| compound | symmetry | case | functional | remark | result |
|---|---|---|---|---|---|
| hexagonal GaN | - | B–Be defect pair (BGa–BeGa), charge 0, Cs symmetry, local vibrational mode: the 4th highest of 11 | r2SCAN | may lie within the host's longitudinal optical band | isotope shift of the harmonic wavenumber (¹⁰B in place of ¹¹B at the defect's B) 13.5 cm-1 |
| HfO2 | Pca21 | Si on Hf's site next to Y on Hf's site, charge -1, C1 symmetry, local vibrational mode: the 3rd highest of 3, mainly a stretch of O-Si | r2SCAN | its lab check passed, but had no case like this; may lie within the host's longitudinal optical band | isotope shift of the harmonic wavenumber (³⁰Si in place of ²⁸Si at the defect's Si) -3.4 cm-1 |